Computed values

ZrSi2N4 (P21/m)
functional: DFT (PBE)
remark: doubtful
hole effective mass (harmonic mean over directions): 1.528 m0

tetragonal Ag2BaGeS4 (#121), +3% biaxial strain in (001), no Poisson relaxation
functional: DFT (PBEsol)
remark: doubtful: the gap is so narrow that the bands may be inverted
hole effective mass (harmonic mean over directions): 0.501 m0

monoclinic Sn3CdO4 (#8)
functional: PW91
hole effective mass (harmonic mean over directions): 0.676 m0

tetragonal TiAl2BaO6 (#123)
functional: DFT (PBEsol)
hole effective mass (harmonic mean over directions): 1.734 m0

Sr2HfTiO6 (Amm2), +2.4% uniaxial strain along [100]
functional: DFT (LDA)
hole effective mass (harmonic mean over directions): 1.465 m0

monoclinic TiGa2O5 (#15), [010] axis strained by +1.6%, remaining dimensions unchanged
functional: DFT (PBE)
remark: doubtful
hole effective mass (harmonic mean over directions): 1.070 m0

monoclinic Al2In3Sb5 (#5), constrained to the Ga3Al2Sb5 lattice
functional: DFT (PBE)
hole effective mass (harmonic mean over directions): 0.123 m0

layered perovskite TiSr2O4, at 6 GPa
functional: DFT (r2SCAN)
hole effective mass (harmonic mean over directions): 1.466 m0

orthorhombic LaSO (#64)
functional: DFT (PBEsol)
remark: doubtful
hole effective mass (harmonic mean over directions): 0.882 m0

orthorhombic TiZrPb2O6 (#25)
functional: DFT (LDA)
remark: doubtful
hole effective mass (harmonic mean over directions): 0.516 m0

rhombohedral GaInS2 (#160), +2% biaxial strain in (0001), no Poisson relaxation
functional: r2SCAN+D4
hole effective mass (harmonic mean over directions): 0.342 m0

Cu3NbSe3S (R3m), +1% biaxial strain in the (11-20) plane
functional: DFT (PBE)
hole effective mass (harmonic mean over directions): 0.655 m0
strain-induced change in total energy: 0.871 meV per atom
mean in-plane stress (negative in compression): 0.696 GPa

monoclinic CuKH2O2 (#5), at 5 GPa
functional: DFT (r2SCAN)
remark: doubtful
hole effective mass (harmonic mean over directions): 3.303 m0

BiInSb4Se6Te3, isolated sheet
functional: r2SCAN+D4
hole effective mass (harmonic mean over directions): 0.527 m0

KBiGe2O6 (I-42m), on the lattice of KBiHf2O6
functional: DFT (r2SCAN)
remark: doubtful
hole effective mass (harmonic mean over directions): 1.610 m0

GeSi3O8 (Cmmm), +1.6% biaxial strain in the (001) plane
functional: r2SCAN+rVV10
hole effective mass (harmonic mean over directions): 1.314 m0
strain-induced change in total energy: 6.475 meV per atom
mean in-plane stress (negative in compression): 7.662 GPa